## Pca2₁ ZrO2 with 6.25% In on cation sites, compensated by vacancies on 1.56% of O sites, uniform switching through the tetragonal structure, (001) film, ε_biax = 0%, one quasirandom Zr30In2O63 cell
r2SCAN+rVV10 results
mean anion travel with respect to the cation sublattice: 0.542 angstrom
path-averaged dynamical charge of the anion: -1.97 e

## wurtzite AlN with Be on 16.7% of the cation sites and Sn on 16.7% of the cation sites, stress-free, one quasi-random Al32Be8Sn8N48 cell, uniform polarization reversal through the layered hexagonal structure
r2SCAN+rVV10 results
mean anion travel with respect to the cation sublattice: 1.198 angstrom
path-averaged dynamical charge of the anion: -2.96 e

## polar orthorhombic (Pca21) ZrO2 with Al on 3.12% of the cation sites and Cl on 1.56% of the anion sites, cell relaxed to zero stress, single Zr31AlO63Cl SQS, all units switched together via the tetragonal structure
r2SCAN+rVV10 results
mean anion travel with respect to the cation sublattice: 0.496 angstrom
path-averaged dynamical charge of the anion: -1.94 e

## Pca2₁ HfO2 with 6.25% In on cation sites, compensated by vacancies on 1.56% of O sites, uniform switching through the tetragonal structure, (001) film, ε_biax = 0%, one quasirandom Hf30In2O63 cell
r2SCAN+rVV10 results
mean anion travel with respect to the cation sublattice: 0.543 angstrom
path-averaged dynamical charge of the anion: -1.95 e

## wurtzite GaN with Ca on 16.7% of the cation sites and Sn on 16.7% of the cation sites, stress-free, one quasi-random Ga32Ca8Sn8N48 cell, uniform polarization reversal through the layered hexagonal structure
r2SCAN+rVV10 results
mean anion travel with respect to the cation sublattice: 1.279 angstrom
path-averaged dynamical charge of the anion: -3.00 e

## wurtzite ZnO with Li on 25% of the cation sites and Ga on 25% of the cation sites, stress-free, one quasi-random Zn24Li12Ga12O48 cell, uniform polarization reversal through the layered hexagonal structure
r2SCAN+rVV10 results
mean anion travel with respect to the cation sublattice: 1.196 angstrom
path-averaged dynamical charge of the anion: -1.99 e

## Pca2₁ Hf0.5Zr0.5O2 with 3.12% Be on cation sites, compensated by vacancies on 1.56% of O sites, (001)-oriented film at -2% epitaxial strain, biaxial, one Zr16Hf15BeO63 special quasirandom structure, uniform switching in which polar layers become spacers and vice versa
r2SCAN+rVV10 results
mean anion travel with respect to the cation sublattice: 0.531 angstrom
path-averaged dynamical charge of the anion: -2.09 e

## Pca2₁ HfO2 with 6.25% Lu on cation sites, compensated by vacancies on 1.56% of O sites, ε = +2% (biaxial), (111) film, Hf30Lu2O63 SQS supercell, uniform P reversal, oxygen moving across the cation planes via a Pbcm structure
r2SCAN+rVV10 results
mean anion travel with respect to the cation sublattice: 0.749 angstrom
path-averaged dynamical charge of the anion: -2.03 e

## HfO2:(Al,Ta) in the polar Pca2₁ phase, on 6.25% and 6.25% of cation sites respectively, ε = 0% (biaxial), (001) film, Hf28Al2Ta2O64 SQS supercell, uniform P reversal, oxygen moving across the cation planes via a Pbcm structure
r2SCAN+rVV10 results
mean anion travel with respect to the cation sublattice: 0.744 angstrom
path-averaged dynamical charge of the anion: -2.03 e

## wurtzite AlN with Hf on 6.25% of the cation sites and compensating vacancies on 2.08% of the cation sites, (0001) film at -2% biaxial strain, one quasi-random Al44Hf3N48 cell, uniform polarization reversal through the layered hexagonal structure
r2SCAN+rVV10 results
mean anion travel with respect to the cation sublattice: 1.225 angstrom
path-averaged dynamical charge of the anion: -2.92 e

## wurtzite GaN with 33.3% Lu on the cation sublattice, film orientation (0001), biaxial strain +2%, one Ga32Lu16N48 SQS, switching path: uniform, via layered hexagonal
r2SCAN+rVV10 results
mean anion travel with respect to the cation sublattice: 1.054 angstrom
path-averaged dynamical charge of the anion: -3.11 e

## Pca2₁ Hf0.75Zr0.25O2 with 3.12% Ba on cation sites, compensated by vacancies on 1.56% of O sites, zero external stress, single Hf23Zr8BaO63 SQS cell, concerted ferroelectric switching by O migration across the cation layers via Pbcm
r2SCAN+rVV10 results
mean anion travel with respect to the cation sublattice: 0.669 angstrom
path-averaged dynamical charge of the anion: -2.05 e